According to r2SCAN meta-GGA, a film with its surfaces parallel to the (110) planes of CrGdO4 (~10 Å thick, outermost O replaced by Se) (remark: doubtful) has a WF of 5.52 eV. At the WC level, the (10-10) surface of SrNiCu2 (R-3m) (3.6 Å film) shows a WF of 3.57 eV. According to r2SCAN meta-GGA, the (110) face of SnPd4Mg5 (P4/mmm) (6.6 Å thin film) has a WF of 4.10 eV. At the SOGGA level, the (10-11) face of Sn10Au4Ni (R-3m) (7.9 Å thin film) shows a WF of 4.29 eV. According to r2SCAN+D3(BJ), the (110) face of PtSbSe (Pmn21) (9.6 Å thin film) has a WF of 4.75 eV. According to DFT (PBEsol), the (11-20) face of PtRu5 (P-6m2) (8.1 Å thin film) has a WF of 4.71 eV. According to BLYP, the (10-11) face of Sn6V6La (P6/mmm) (8.4 Å thin film) has a WF of 3.82 eV. According to DFT-LDA, the (110) face of B2 TcV (10.6 Å thin film) has a WF of 4.90 eV. According to HSE12s, a film with its surfaces parallel to the (010) planes of Hf4O (roughly 14 angstroms thick) (remark: doubtful: this k-mesh is coarse for a metal) has a WF of 3.39 eV. According to r2SCAN meta-GGA, the (110) face of AlZnPdTi (F-43m) (10.9 Å thin film) has a WF of 4.49 eV. At the DFT (PBEsol) level, a film with its surfaces parallel to the (010) planes of Pt2Ti (~8 Å thick, outermost Pt replaced by Pd) shows a WF of 4.39 eV. According to optB88-vdW, the (010) face of InPt5 (Cmmm) (11.9 Å thin film) has a WF of 5.78 eV.